ordered Ba0.25Sr0.75O [Pm-3m, no. 221], at a pressure of 4 GPa by r²SCAN -> volume 17.6 A^3/atom
In2NAs [P3m1], +3% biaxial strain in the (10-10) plane by WC -> density of states within about 0.2 eV of the Fermi energy 0.201 states/eV per atom
BaAl2Se4 [Cccm] by r²SCAN -> crystallographic density Dx 4.112 g/cm³, mean NN distance 2.535 angstrom, lattice parameter a 6.213 angstrom, cell parameter along the b axis 11.46 angstrom, lattice parameter c 11.50 angstrom, mean separation ⟨d⟩ between aluminum and its 4 closest neighbors 2.402 angstrom; vs experimental value: BaAl2Se4 (P4/nnc): density 4.18 g/cm³ (directly measured density)
AlLa2Y [I-4m2] by HISS (remark: doubtful: the average over energy may be far from the value at the Fermi level itself, and can even change the other way) -> density of states within about 0.2 eV of the Fermi energy 1.071 states/eV per atom
Ba3Hf2O7 [I4/mmm], +1.5% biaxial strain in the (100) plane, other dimensions held by LDA -> calculated electronic band gap 3.39 eV
Ge2HfMo5 [P-4m2, no. 115] by HSE06 -> lowest optical phonon frequency at Γ (imaginary shown as negative) 135.6 cm^-1
Lu2NbO8P [P-42m, no. 111] by r²SCAN+D3(BJ) -> E_f -3.28 eV/atom
CaHfSb [P4/nmm, no. 129] by PET-OMat-S (machine-learned potential) -> lowest optical phonon frequency at Γ (imaginary shown as negative) 85.84 cm^-1
CaF6Ti [Fm-3m, no. 225], +2% [110] uniaxial strain, lateral dimensions fixed by r²SCAN -> lowest optical phonon frequency at Γ (imaginary shown as negative) 31.50 cm^-1, one-third of the trace of the high-frequency dielectric tensor 2.036, long-wavelength index of refraction (isotropic average) 1.427
AsBGaSb [Pmm2, no. 25] by OFR2 -> density of states within about 0.2 eV of the Fermi energy 0.034 states/eV per atom
Ge6S2Te3Se [Cm] by GGA-PBEsol -> calculated lowest direct bandgap 0.375 eV
B11 TiAu [P4/nmm] by PBEsol+DMFT -> maximum long-time d-shell magnetic moment in the paramagnetic phase 0.081 μB, maximum instantaneous local moment of a d shell 1.659 μB, quasi-particle mass in units of the bare band mass 1.154
Ga2Mg2NP [Imma, no. 74] by LDA -> density of states within about 0.4 eV of the Fermi energy 0.250 states/eV per atom
AlInMg5 [P4/mmm, no. 123] by optB86b-vdW -> volume 23.3 A^3/atom
Y2Co2In [Immm], on the lattice of Y2Ir2In by r²SCAN -> magnetization M 0.43 μB per atom
η-AuSn4 [Ccce, no. 68], +0.8% [100] uniaxial strain by optB88-vdW -> density of states within about 0.2 eV of the Fermi energy 0.449 states/eV per atom